formula	space group	case	functional	remark	result
θ-Al<sub>2</sub>O<sub>3</sub>	C2/m	interstitial Sb diffusion, q = -1	DFT-HSE06	-	barrier to migration in the [0 1 0] direction 0.32 eV
(0001)-oriented Ti<sub>5</sub>In<sub>2</sub>N<sub>3</sub> surface	R-3m	Ti-terminated, with N beneath and, on the other side, In-terminated, with Ti and N beneath	DFT-r2SCAN	-	averaged surface energy E<sub>surf</sub> 1.91 J/m2; average of the principal surface stresses (mean of both faces, tension positive) 1.9 N/m
(0 0 1)-oriented FeCuSr<sub>2</sub>O<sub>3</sub>S surface	P4/nmm	terminated by a half-occupied layer of Cu, with S beneath, from the bulk band edges	DFT-HSE06	-	valence band maximum below the vacuum level 5.6 eV
baddeleyite-type HfO<sub>2</sub>	-	Mg<sub>Hf</sub>–La<sub>Hf</sub> center	DFT-r2SCAN	the host may rearrange around La_Hf–Mg_Hf(-1)	pair binding energy (isolated defects minus complex) for La<sub>Hf</sub><sup>-</sup> + Mg<sub>Hf</sub><sup>0</sup> ⇌ (La<sub>Hf</sub>-Mg<sub>Hf</sub>)<sup>-</sup> 1.08 eV
rhombohedral Sb2Te3	R-3m	(01-111) surface, ending in Te (out of SbTe) over Sb (out of SbTe) and Te, from the bulk band edges	DFT-HSE06	-	conduction band minimum below the vacuum level 4.2 eV
Cr3IrN	Pm-3m	(110) surface, ending in 2 Cr over CrIrN and, on the other side, ending in CrIrN over 2 Cr	DFT-r2SCAN	-	averaged surface energy E<sub>surf</sub> 2.51 J/m2; average of the principal surface stresses (mean of both faces, tension positive) 1.6 N/m
Mg<sub>3</sub>Ba<sub>2</sub>F<sub>10</sub>	C2/m	Mg<sub>i</sub> center	r2SCAN with HSE06 band edges	further charges may be stable	double donor level (+/2+) above E<sub>v</sub> 8.33 eV; double donor level (+/2+) below E<sub>c</sub> 1.16 eV; donor level (0/+) above E<sub>v</sub> 8.69 eV; donor level (0/+) below E<sub>c</sub> 0.79 eV
(10-12)-oriented IrPtNiO<sub>6</sub> surface	P-31c	terminated by 2 O, with 2 O and PtIr beneath	DFT-r2SCAN	-	γ<sub>surf</sub> 1.1 J/m2
La2Co3NiP4	P-4m2	(101) surface, ending in half a plane of La over NiP	DFT-r2SCAN	-	WF 2.7 eV
(1 1 0)-oriented AuPt<sub>2</sub>IrBa<sub>8</sub> surface	Cmmm	terminated by 2 Ba, with IrAu beneath	DFT-r2SCAN	-	WF 2.1 eV
MgCa<sub>2</sub>Li<sub>4</sub>Si<sub>2</sub>N<sub>6</sub>	C2/m	C<sub>N</sub> center, atomic position 4i: 0.38, 0, 0.69	r2SCAN with HSE06 band edges	-	zero-phonon line energy E<sub>ZPL</sub> for capture of an electron by the defect with charge 0 2.97 eV; Franck–Condon shift for electron capture at charge 0 0.75 eV; ⟨ħω⟩ (e⁻ capture, initial q = 0) 79 meV; Huang–Rhys factor (lower bound) for electron capture in the 0 charge state 9.5; classical barrier height E<sub>b</sub> for radiationless electron capture at defect charge 0 1.63 eV; emission peak energy for radiative electron capture in charge state 0 2.22 eV
Bi<sub>2</sub>NdO<sub>4</sub>I	P4/mmm	Te<sub>I</sub> center	r2SCAN with HSE06 band edges	-	number of unpaired electrons per defect of charge +1 2; number of unpaired electrons per defect of charge 0 1; number of unpaired electrons per defect of charge -1 0.00
(0 0 1)-oriented ordered Mg<sub>0.25</sub>Zn<sub>0.75</sub>S surface	I-42m	terminated by a half-occupied layer of Zn, with 2 S beneath, from the bulk band edges	DFT-r2SCAN	-	valence band maximum below the vacuum level 6.1 eV
ordered Sr<sub>0.2</sub>Ca<sub>0.8</sub>O	C2/m	V<sub>Sr</sub> center	DFT-HSE06	further charges may be stable	transition level (-/2+) above E<sub>v</sub> 0.53 eV; transition level (-/2+) below E<sub>c</sub> 4.63 eV; double acceptor level (2-/-) above E<sub>v</sub> 0.79 eV; double acceptor level (2-/-) below E<sub>c</sub> 4.37 eV
TlLi<sub>2</sub>	Cmcm	neutral V<sub>Li</sub> center, Li-rich growth conditions, 4c site at fractional coordinates (0, 0.08, 0.25)	DFT-r2SCAN	-	E<sub>form</sub> 0.8 eV
ScAgS<sub>2</sub>	P-3m1	S<sub>i</sub> center	r2SCAN with HSE06 band edges	-	double donor level (+/2+) above E<sub>v</sub> 0.08 eV; double donor level (+/2+) below E<sub>c</sub> 1.86 eV; donor level (0/+) above E<sub>v</sub> 0.35 eV; donor level (0/+) below E<sub>c</sub> 1.59 eV; transition level (2-/0) above E<sub>v</sub> 1.76 eV; transition level (2-/0) below E<sub>c</sub> 0.17 eV
LiSr2Al(CN2)4	C2/c	(11-1) surface, ending in 2 Sr over N, from the bulk band edges	DFT-r2SCAN	-	valence band maximum below the vacuum level 5.1 eV
2H-MoS<sub>2</sub>	-	Fe<sub>i</sub> center	r2SCAN+rVV10 with HSE06 band edges	-	double acceptor level (2-/-) above E<sub>v</sub> 1.38 eV; double acceptor level (2-/-) below E<sub>c</sub> 0.10 eV
(1 1 -1)-oriented Zn<sub>2</sub>Si<sub>2</sub>AsP<sub>3</sub> surface	C2	SiP-terminated, with ZnP beneath, from the bulk band edges	DFT-HSE06	-	valence band maximum below the vacuum level 5.8 eV
(10-10)-oriented Cd<sub>2</sub>Gd surface	P6/mmm	Cd-terminated, with Gd beneath	DFT-r2SCAN	-	γ<sub>surf</sub> 1.2 J/m2
(0 1 0)-oriented Na<sub>2</sub>CN<sub>2</sub> surface	C2/m	Na<sub>2</sub>CN<sub>2</sub>-terminated, with Na<sub>2</sub>CN<sub>2</sub> beneath, from the bulk band edges	DFT-r2SCAN	-	valence band maximum below the vacuum level 4.5 eV
C-type Sc<sub>2</sub>O<sub>3</sub>	-	N<sub>O</sub>–F<sub>O</sub> center	DFT-r2SCAN	-	metastable transition level (3+/4+) above E<sub>v</sub> 0.19 eV
(1 0 -1)-oriented SnBa<sub>2</sub>S<sub>4</sub> surface	P2<sub>1</sub>/c	terminated by 2 S, with S beneath, from the bulk band edges	DFT-HSE06	-	conduction band minimum below the vacuum level 3.4 eV
GeOSe	P2<sub>1</sub>/c	-	r2SCAN+rVV10	-	energy cost of exfoliation per unit area (ΔE<sub>exf</sub>) 13.0 meV Å⁻²; energy per atom required to isolate a layer from the bulk 38 meV/atom; exfoliation energy relative to a lower-energy bulk stacking 13.5 meV Å⁻²; ionisation energy of the monolayer 6.56 eV